DFT results

MACE-MPA-0 (machine-learned potential) gives tetragonal Mn₂LaNaO₆ (space group P4/mmm) (remark: not the ground state; without LO-TO splitting) a highest zone-center phonon of 520 cm-1.